{"formula": "olivine NaYGeO4", "case": "(101) facet, top layer half a layer of Na, then 3 O", "xc": "DFT-r2SCAN", "surface formation energy [J m⁻²]": 1.1}
{"formula": "CrB-type YSi", "case": "(110) facet, top layer Y, then Si", "xc": "DFT-r2SCAN", "outward displacement of the outermost Y atoms relative to the slab centre [Å]": -0.18}
{"formula": "K2NiO2", "sg": "I4/mmm, no. 139", "case": "(110) facet, top layer K2NiO2, then K2NiO2", "xc": "r2SCAN+U", "on-site magnetic moment μ of the outermost Ni atoms [μ_B]": 1.36}
{"formula": "MgO", "sg": "Fm-3m", "case": "vacancy of Mg next to a vacancy of Mg", "xc": "DFT-HSE06", "(3−/2−) charge transition level above the VBM [eV]": 2.03, "(3−/2−) charge transition level below the CBM [eV]": 4.51}
{"formula": "MgBeO2", "sg": "Pna21, no. 33", "case": "substitutional Cl on the O site, 4a (0.11, 0.15, 0.43)", "xc": "r2SCAN with HSE06 band edges", "(0/+) charge transition level above the VBM [eV]": 6.43, "(0/+) charge transition level below the CBM [eV]": 0.12}
{"formula": "Mg2(BO3)F", "sg": "Pnma", "case": "N on O's site, site 4c at 0.24 0.25 0.0, in the growth that favours it most", "xc": "r2SCAN with HSE06 band edges", "defect formation energy at mid-gap [eV]": 2.39}
{"formula": "Dy2ZnS4", "sg": "Pnma, no. 62", "case": "substitutional Ni on the Zn site, defect formation energy minimized over growth conditions", "xc": "r2SCAN with HSE06 band edges", "formation energy at the VBM for charge state -2 [eV]": 5.25}
{"formula": "GdAu2Si2", "sg": "I4/mmm, no. 139", "case": "(101) facet, top layer half a layer of Gd, then Au", "xc": "DFT-r2SCAN", "tensile surface stress τ averaged over in-plane directions [N/m]": 0.8}
{"formula": "theta-Al2O3", "case": "complex of a H interstitial defect and a vacant Al site", "xc": "PBE0", "remark": "v_Al–H_i(-4) may not be converged", "(4−/2−) charge transition level above the VBM [eV]": 6.69}
{"formula": "La2SiO4Se", "sg": "Pbcm, no. 57", "case": "vacant O site, Wyckoff position 8e at (0.23, 0.58, 0.03)", "xc": "r2SCAN with HSE06 band edges", "zero-phonon transition energy for electron capture by the q = +2 defect [eV]": 2.63, "dFC (electron capture, initial charge state +2) [eV]": 1.64, "⟨ħω⟩ (e⁻ capture, initial q = +2) [meV]": 20, "lower bound on the electron–phonon coupling strength (Huang–Rhys S) for electron capture at defect charge +2": 81.8, "classical nonradiative multiphonon (NMP) barrier for electron capture in charge state +2 [eV]": 0.15, "emission peak energy for radiative electron capture in charge state +2 [eV]": 1.00}
{"formula": "K3Na2SnP3", "sg": "Cmce", "case": "C on P's site, site 8f at 0 0.2 0.41", "xc": "r2SCAN+rVV10 with HSE06 band edges", "number of unpaired electrons in the +2 charge state": 1, "number of unpaired electrons in the +1 charge state": 0.00, "number of unpaired electrons in the 0 charge state": 1, "number of unpaired electrons in the -1 charge state": 0.00}
{"formula": "EuCuTeF", "sg": "P4/nmm, no. 129", "case": "(100) facet, top layer EuCuTeF, then EuCuTeF, from the bulk band edges", "xc": "DFT-HSE06", "electron affinity χ [eV]": 1.7}